DFT results

PBEsol run on Al8Cu3Ni2Co3 in Pmm2, at 5 GPa finished: maximum first-shell bond length around nickel = 2.924 Å, volumetric change = -2.877 %
PBEsol run on Ni2GaSb in Pmn21 (remark: doubtful) finished: maximum first-shell bond length around nickel = 3.017 Å
PBEsol run on β-NiAs2 finished: maximum first-shell bond length around nickel = 2.370 Å
PBE run on ZnCdNiFe in Pmm2, +1.2% biaxial strain in the (001) plane finished: maximum first-shell bond length around nickel = 2.918 Å, εzz (z normal to the (001) plane) = -1.334 %
PBEsol run on Ni2Pt2SiGe3 in Pm, -1% biaxial strain in the (001) plane finished: maximum first-shell bond length around nickel = 2.873 Å, εzz (z normal to the (001) plane) = 1.218 %
PBE run on Ni2WTiSi4 in P2/m, at 8 GPa finished: maximum first-shell bond length around nickel = 2.444 Å, volumetric change = -4.707 %
PBEsol run on Ni3In2Bi2 in C2/m, -1.2% biaxial strain in the (010) plane finished: maximum first-shell bond length around nickel = 2.772 Å, εzz (z normal to the (010) plane) = 1.154 %
PBEsol run on NiPtCoFe in Pmmm finished: maximum first-shell bond length around nickel = 2.585 Å
PBEsol run on Ag2Ni3Sn2 in C2/m, -2.4% biaxial strain in the (001) plane finished: maximum first-shell bond length around nickel = 2.776 Å, εzz (z normal to the (001) plane) = 3.223 %
PBEsol run on NiAuSn8 in C222, -1.5% uniaxial strain along [010] finished: maximum first-shell bond length around nickel = 2.700 Å, average transverse strain = 0.364 %
PBE run on NiPd3Ge2Si2 in Pm, +1.5% uniaxial strain along [100] finished: maximum first-shell bond length around nickel = 2.499 Å, average transverse strain = -0.557 %
PBEsol run on Ni2GeSi in Pmm2 finished: maximum first-shell bond length around nickel = 2.697 Å
PBE run on ZnNi4O5 in Immm, +2% biaxial strain in the (001) plane finished: maximum first-shell bond length around nickel = 2.162 Å, εzz (z normal to the (001) plane) = -2.041 %
PBE run on Sn2Cu3Ni3 in Amm2, -2.4% biaxial strain in the (100) plane finished: maximum first-shell bond length around nickel = 2.751 Å, εzz (z normal to the (100) plane) = 2.241 %
PBEsol run on Al6NiCoRu4 in Cmmm finished: maximum first-shell bond length around nickel = 2.993 Å
PBE run on NiCoSi2 in Pmc21, at 12 GPa finished: maximum first-shell bond length around nickel = 2.686 Å, volumetric change = -5.829 %